Calculated properties

| Crystal | Space group | Method | Remark | Electronic DOS in a window of about ±0.2 eV centered on the Fermi energy [states/eV per atom] |
|---|---|---|---|---|
| Ca6Zn2N | Fm-3m | r2SCAN meta-GGA | doubtful | 0.754 |